First-principles data

LAK on r2SCAN geometries gives an In atom (bonded to 5 O; 3.93 Å from the defect) at an O vacancy holding two H (charge 0; as two H on metals; the missing O was bonded to 3 In; nearest metals In at 2.0 Å, In at 2.4 Å, In at 2.5 Å, In at 2.6 Å and In at 3.1 Å) in amorphous In-Ga-Zn oxide (In:Ga:Zn = 5:1:6) (remark: such values missed their lab check, which had only other elements; a learned potential made the glass; includes a lasting rearrangement of the glass) a quadrupole coupling constant C_Q of ¹¹⁵In of -82 MHz.
GGA-PBEsol predicts that the band of the bend of SiH bonded to Ge and two Si (2 modes per cell) at the reacting site before the step H* + H* → H2(g) (at two bonded surface atoms (Ge-H and Ge-H)) on H/Si(110) (supercell cross-section 1.3 nm²) (remark: not checked against measurements) has an infrared intensity per cell for polarization perpendicular to the surface of 0.7 km/mol.
B2GP-PLYP-D3(BJ)//ωB97X-D3(BJ) predicts that the gas-phase dissociative ionization e⁻ + AgCl(N2) → Ag(N2)⁺ + Cl + 2 e⁻ (remark: not checked against measurements) has a thermochemical threshold at 0 K of 10.57 eV.
RPBE//rev-vdW-DF2 gives the reaction Ni(Cp)* → Ni(cyclo[CCHCHCHCH])* + H* on Ni-terminated δ-Ni2Si(100) (axes b < a < c) an activation energy from the adsorbed reactant of 0.96 eV.
HSE06 on r2SCAN geometries gives an O atom (bonded to 1 In and 2 Ga; 3.79 Å from the defect) at interstitial H (charge +1; as a hydroxyl; nearest metals Ga at 2.4 Å, In at 2.5 Å, Ga at 2.7 Å, Ga at 2.8 Å and In at 3.2 Å) in a-In–Ga–Zn–O with cation ratio In:Ga:Zn = 2:2:1 (remark: such values missed their lab check; a learned potential made the glass) a ¹⁷O quadrupolar coupling constant C_Q of 5.60 MHz.
HSE06 on r2SCAN+rVV10 geometries gives antipolar orthorhombic (Pbca) HfO2 with Ti on 6.25% of the cation sites (clamped to the polar phase's (111) plane at +1% biaxial strain, in its own lowest orientation, one quasi-random Hf30Ti2O64 cell) (remark: not checked against measurements) a highest occupied level relative to that of the polar Pca2_1 film, aligned at the anions of -0.08 eV and a CBM relative to the polar Pca21 film's CBM, anion-aligned of -0.13 eV.
r2SCAN on r2SCAN+rVV10 geometries predicts that one Kr atom in amorphous Al2O3 (at one cell's bottleneck, centred 1.73 Å from the nearest atom of the undisturbed glass, closest contact Kr to O 2.57 Å) (remark: not checked against measurements; a learned potential made the glass; bonds of the glass change; the gas only turns or shifts at the saddle; one of the path's saddles is unconfirmed, so the barrier may be too low; a lower path may be missing) has an activation energy of permeability (peak of the lowest-barrier path across the glass, gas-phase reference) of 7.43 eV and a diffusion energy barrier ΔE_diff (top of the easiest pathway through the glass, with the lowest-energy site as zero) of 4.68 eV.
rev-vdW-DF2 predicts that AlMeCl2 adsorbed on TiN(111), with a full layer of NH in the places of the next N (non-dissociative adsorption, θ = 1.08 nm⁻²) (remark: an idealized termination) has a shortest interfacial Al-N bond, adsorbate Al to substrate N of 1.94 Å.
RPBE gives the coincidence interface of Cu(111) with β-Si3N4(0001) (9:1 heterointerface supercell, azimuthal angle 0°, misfit strain of -0.3% and -0.3% accommodated in Si3N4) (remark: the same calculation in r2SCAN missed its lab check; an idealized interface) a Wad of 1.39 J m-2 and a work of separation with each face keeping its interfacial atoms of 1.83 J m-2.
BEEF-vdW on rescaled rev-vdW-DF2 geometries gives substitutional Pt at the Ni site 4.3 Å below the Al-terminated NiAl(100) surface (remark: the same calculation in rev-vdW-DF2 missed its lab check on pure metals; the clean slab may be magnetic) an E_f(Pt_Ni) vs. solid Pt and FM bulk Ni of -0.43 eV.
r2SCAN-D4//ωB97X-D3(BJ) predicts that the gas-phase dissociation Ta(NtBu)(OH) → Ta(OH) + NtBu (remark: not checked against measurements) has a BDE at 0 K of 6.23 eV.
ωB97M-V/SMD//B3LYP-D4 with no outer waters predicts that aqueous [Al(C3H6NO3)(H2O)4]²⁺ (octahedral, singlet, ligand bound by 1 amine N and 1 carboxyl O, protonated at alcohol O; ligand, in any protonation state: L-serinate) has an IAO net charge q(Al) of 1.51 e, an intrinsic atomic orbital charge on the L-serinate ligand of -0.34 e, a mean net charge per inner-sphere water molecule in the intrinsic atomic orbital basis of 0.21 e and a partial charge on the most positive H atom from intrinsic atomic orbital analysis of 0.458 e.